[r2SCAN+rVV10] As2Se3 (amorphous), reaction As-As + HCl → As-Cl + H-As of one molecule with one As-As bond, at one 2.52 Å bond picked as typical, with the attacked As bonded to 2 Se and 1 As, and the leaving As to 2 Se and 1 As at angles of 93° and 106° to the bond, in the product (remark: a learned potential made the glass): distance from the attacked As to the leaving As = 3.82 Å, distance from the attacked As to the molecule's Cl = 2.34 Å, distance from the molecule's Cl to the transferred H = 2.85 Å, distance from the leaving As to the transferred H = 1.52 Å